Calculated properties

| crystal | system | method | remark | isotropic ¹⁹³Ir hyperfine coupling a [MHz] |
|---|---|---|---|---|
| α-quartz silicon dioxide | substitutional Ir on the Si site (IrSi), charge -2, spin 1/2, about C1 symmetry, nucleus: Ir with 4 O at 1.98 to 2.05 Å, part of the defect and with the most spin | DD-PBE0 on HSE06 geometries | transition-metal guests' couplings missed their lab check; much of the isotropic part may be the PAW potential's error; the PAW potential made test molecules' isotropic parts too large; the orbital term is left out, and may be large; the isotropic part lacks core polarization | -82.1 |